Computed values

Formula  Case  Functional  Remark  Electric potential of the vacuum above relative to the vacuum below [V]
heterobilayer with ZrS₂ on top of polar CuInP₂Se₆  (√3×√3)R30° on (1×1), polar layer strained to fit, with ZrS₂ on its Cu-bearing face and its dipole pointing toward that face  HSE06-D3(BJ) on r²SCAN+rVV10 geometries  not checked against measurements  0.293